Computed values

## corundum-type indium sulphide, uniaxial strain ∥ [0001]: -0.75%
DFT-LDA results
remark: doubtful: the gap is so narrow that the bands may be inverted
hole mass (harmonic mean over directions): 0.667 m_e